Calculated properties

Mn4CrO8 [#12], neutral Cr antisite on the Mn site (Cr_Mn) (site 1 of 3), 26 atoms/cell by r²SCAN (remark: not the ground state) => average outward displacement of the defect's nearest neighbors -0.036 Å, maximum host-atom displacement Δr_max 0.137 Å
HfZr2S6 [#148], Nb substitutional on Hf (Nb_Hf), 1 of 4 replaced by vdW-DF (remark: doubtful: it includes the strain energy of another functional's geometry) => ΔE_sub 2.38 eV
Zr2Si2TeSe [#99], S substitutional on Se (S_Se), 25% S doping by WC (remark: doubtful: differences from other cells or methods may come from unequal k-meshes, smearings or other settings) => D(E) averaged from about 0.4 eV below to about 0.4 eV above EF 0.194 states/eV per atom
trigonal Na3InCl6, (0001) facet, d_slab = 6.2 Å by HSE12s => VBM depth below vacuum 7.95 eV